{"compound": "initially bare Cu(110), after adsorbing 8.4 I per nm²", "system": "0.72 nm² cell", "method": "RPBE//r²SCAN+rVV10", "remark": "a rebuilt layer, which a real surface needn't reach; r2SCAN+rVV10 missed its lab check on level shifts", "φ [eV]": 4.92, "work function shift with respect to the unmodified surface [eV]": 0.62}
{"compound": "one Na atom adsorbed on free-standing monolayer graphene with a pentagon-heptagon grain boundary of tilt angle 21.8°", "system": "adsorption geometry, 96-atom sheet under periodic boundary conditions", "method": "r²SCAN+rVV10", "electron work function at the surface on the atom's side [eV]": 3.39}
{"compound": "CoSi2", "space_group": "No. 225", "system": "free-standing (111) nanofilm (thickness 2.97 nm), 29-layer slab, Si-terminated on both sides, outermost Si–Si interlayer spacing 1.53 Å before relaxation", "method": "r2SCAN meta-GGA", "remark": "this method missed its lab check on elements' work functions", "electron work function [eV]": 5.72}
{"compound": "pseudomorphic Mo on clean Ti-terminated TiN(111)", "system": "2 atomic layers thick", "method": "r²SCAN+rVV10", "remark": "the slab's magnetism may be an artefact", "E_vac − E_F [eV]": 4.27, "minimum interatomic distance between the first monolayer and substrate Ti [Å]": 2.74, "net Bader charge per atom of the first layer [e]": -0.40, "abs(μ_spin) per atom (Hirshfeld, top layer) [μ_B]": 0.00, "d-band centre of the outermost atomic layer, referenced to the Fermi energy [eV]": -0.14}
{"compound": "CH2CHCH2-covered Ni/Si-terminated NiSi(010) (b < a < c setting)", "system": "slab cell with a surface area of 1.16 nm²", "method": "rev-vdW-DF2", "Φ at 0.9 adsorbates per nm² [eV]": 4.51, "average net Bader charge on each adsorbate at 0.9 nm^-2 [e]": -1.73, "Φ at 2.6 adsorbates per nm² [eV]": 3.80, "average net Bader charge on each adsorbate at 2.6 nm^-2 [e]": -1.64, "Φ at 3.5 adsorbates per nm² [eV]": 4.24, "average net Bader charge on each adsorbate at 3.5 nm^-2 [e]": -1.42}
{"compound": "one Nb atom on a free-standing trigonal-prismatic (1H) TaS2 monolayer lacking one S atom in the upper face and the S atom directly beneath it", "system": "adsorption geometry, 46-atom sheet under periodic boundary conditions", "method": "rev-vdW-DF2", "electron work function at the surface on the atom's side [eV]": 5.65}
{"compound": "pseudomorphic Zr on bare cubic TaN(100)", "system": "1 monolayer", "method": "r²SCAN+rVV10", "remark": "depends on the slab's thickness, as the crystal is unstable; a soft, vacancy-free slab, unlike the real crystal; the slab's layers can slide, which moves energies by 0.2 eV", "E_vac − E_F [eV]": 4.07, "minimum interatomic distance between the first monolayer and substrate N [Å]": 2.30, "net Bader charge per atom of the first layer [e]": 0.61, "abs(μ_spin) per atom (Hirshfeld, top layer) [μ_B]": 0.42, "d-band centre of the outermost atomic layer, referenced to the Fermi energy [eV]": 1.41}
{"compound": "Zn on Ta(100) in pseudomorphic registry", "system": "coverage of 1 monolayer", "method": "r²SCAN+rVV10", "E_vac − E_F [eV]": 4.60, "minimum interatomic distance between the first monolayer and substrate Ta [Å]": 2.75, "net Bader charge per atom of the first layer [e]": -0.36, "abs(μ_spin) per atom (Hirshfeld, top layer) [μ_B]": 0.00}
{"compound": "an adlayer of atomic P on Al/Co-terminated CoAl(110)", "system": "0.91 nm² cell", "method": "rev-vdW-DF2", "remark": "lies above a mixture of thinner and denser layers in rev-vdW-DF2", "Φ at 14.3 adsorbates per nm² [eV]": 5.07, "average net Bader charge on each adsorbate at 14.3 nm^-2 [e]": -0.32}
{"compound": "CHC-covered Si/Ti-terminated C54-TiSi2(131) (a < b < c setting)", "system": "slab cell with a surface area of 1.11 nm²", "method": "rev-vdW-DF2", "Φ at 0.9 adsorbates per nm² [eV]": 4.44, "average net Bader charge on each adsorbate at 0.9 nm^-2 [e]": -2.16, "Φ at 1.8 adsorbates per nm² [eV]": 4.48, "average net Bader charge on each adsorbate at 1.8 nm^-2 [e]": -2.05, "Φ at 2.7 adsorbates per nm² [eV]": 4.53, "average net Bader charge on each adsorbate at 2.7 nm^-2 [e]": -2.21}
{"compound": "TaP", "space_group": "I41md", "system": "free-standing 0.49 nm diameter [100] nanowire, 4 atoms per repeat, as Ta2P2", "method": "r2SCAN meta-GGA", "remark": "this method missed its lab check on elements' work functions; counted from a Fermi level inside its gap", "electron work function [eV]": 4.11}
{"compound": "RhAl(110) (Al/Rh termination) with a cyclopentadienyl adlayer", "system": "slab cell with a surface area of 1.01 nm²", "method": "rev-vdW-DF2", "Φ at 1.0 adsorbates per nm² [eV]": 4.43, "average net Bader charge on each adsorbate at 1.0 nm^-2 [e]": -0.42, "Φ at 2.0 adsorbates per nm² [eV]": 3.96, "average net Bader charge on each adsorbate at 2.0 nm^-2 [e]": -0.71, "Φ at 3.0 adsorbates per nm² [eV]": 3.87, "average net Bader charge on each adsorbate at 3.0 nm^-2 [e]": -0.60}
{"compound": "PtSi", "space_group": "No. 62", "system": "free-standing (001) nanofilm (thickness 1.19 nm), 16-atomic-layer slab, Si-terminated on both sides, unrelaxed spacing of 0.66 Å to the subsurface Pt layer", "method": "r2SCAN meta-GGA", "remark": "this method missed its lab check on elements' work functions", "electron work function [eV]": 4.82}
{"compound": "CoSi", "space_group": "P213", "system": "free-standing 0.66 nm thick (100) film, 12 atomic layers, both faces Co/Si-terminated and cut 0.87 Å above the next Co/Si layer, with 5.2 O atoms/nm² adsorbed in an ordered layer on the top face", "method": "RPBE on rescaled r²SCAN geometries", "remark": "this method missed its lab check on elements' work functions", "electron work function W, mean of the top and bottom sides [eV]": 4.78}
{"compound": "pseudomorphic Cu on Rh(110)", "system": "2 monolayers", "method": "r²SCAN+rVV10", "remark": "the slab's magnetism may be an artefact", "E_vac − E_F [eV]": 4.25, "minimum interatomic distance between the first monolayer and substrate Rh [Å]": 2.66, "net Bader charge per atom of the first layer [e]": 0.09, "abs(μ_spin) per atom (Hirshfeld, top layer) [μ_B]": 0.00, "d-band centre of the outermost atomic layer, referenced to the Fermi energy [eV]": -2.20}
{"compound": "VSi2", "space_group": "No. 180", "system": "freestanding nanowire (growth direction [0001], diameter 0.48 nm), modeled as a periodic V3Si6 cell of 9 atoms", "method": "r2SCAN meta-GGA", "remark": "this method missed its lab check on elements' work functions; partly reconstructed from the ideal cut; magnetic here, unlike the bulk, perhaps spuriously", "electron work function [eV]": 4.42}
{"compound": "Co", "space_group": "No. 194", "system": "freestanding nanowire (growth direction [0001], diameter 0.45 nm), 6 atoms per unit cell", "method": "r²SCAN on rescaled PBEsol geometries", "remark": "this method missed its lab check on elements' work functions", "electron work function [eV]": 4.21}
{"compound": "Ru (10-10) surface, no adsorbates", "system": "0.92 nm² slab cell", "method": "RPBE//r²SCAN+rVV10", "remark": "r2SCAN+rVV10's magnetism here may be an artefact", "φ [eV]": 4.57}
{"compound": "N(CH3)2-covered Si-terminated TiSi(210) surface (cell axes b < c < a)", "system": "slab cell with a surface area of 0.97 nm²", "method": "rev-vdW-DF2", "remark": "the surface itself rearranges; a forced packing, past saturation", "Φ at 7.2 adsorbates per nm² [eV]": 2.94, "average net Bader charge on each adsorbate at 7.2 nm^-2 [e]": -0.72}
{"compound": "pseudomorphic Au on TiN(111), with a full layer of O in the places of the next N", "system": "3 monolayers", "method": "r²SCAN+rVV10", "remark": "an idealized termination", "E_vac − E_F [eV]": 5.23, "minimum interatomic distance between the first monolayer and substrate O [Å]": 2.43, "net Bader charge per atom of the first layer [e]": 0.09, "abs(μ_spin) per atom (Hirshfeld, top layer) [μ_B]": 0.00, "d-band centre of the outermost atomic layer, referenced to the Fermi energy [eV]": -3.52}
{"compound": "pseudomorphic Ni on Cu(111)", "system": "1 monolayer", "method": "r²SCAN+rVV10", "E_vac − E_F [eV]": 4.97, "minimum interatomic distance between the first monolayer and substrate Cu [Å]": 2.47, "net Bader charge per atom of the first layer [e]": -0.04, "abs(μ_spin) per atom (Hirshfeld, top layer) [μ_B]": 0.71, "d-band centre of the outermost atomic layer, referenced to the Fermi energy [eV]": -1.49}
{"compound": "NiAl", "space_group": "No. 221", "system": "freestanding nanowire (growth direction [100], diameter 1.29 nm), modeled as a periodic Al16Ni16 cell of 32 atoms", "method": "RPBE on rescaled r²SCAN geometries", "remark": "this method missed its lab check on elements' work functions", "electron work function [eV]": 4.27}
{"compound": "NiSi2", "space_group": "No. 225", "system": "free-standing (111) nanofilm (thickness 1.55 nm), 15-atomic-layer slab, Si-terminated on both sides, unrelaxed spacing of 0.78 Å to the subsurface Ni layer", "method": "r2SCAN meta-GGA", "remark": "this method missed its lab check on elements' work functions", "electron work function [eV]": 4.69}
{"compound": "Au on Pd(111) in pseudomorphic registry", "system": "coverage of 1 monolayer", "method": "r²SCAN+rVV10", "remark": "the program warned about an electronic state; the slab's magnetism may be an artefact", "E_vac − E_F [eV]": 5.29, "minimum interatomic distance between the first monolayer and substrate Pd [Å]": 2.87, "net Bader charge per atom of the first layer [e]": -0.04, "abs(μ_spin) per atom (Hirshfeld, top layer) [μ_B]": 0.00, "d-band centre of the outermost atomic layer, referenced to the Fermi energy [eV]": -3.74}